Calculated properties

1. polar orthorhombic HfO₂ (space group Pca2_1) with 6.25% of the cations replaced by Mg and 6.25% by W, stress-free, one quasi-random Hf28Mg2W2O64 cell: r2SCAN+rVV10 Born effective charge Z* of Mg (average) 2.36 e, Born effective charge Z* of Hf (average) 5.22 e, Born effective charge Z* of W (average) 6.58 e, Born effective charge Z* of O (average) -2.56 e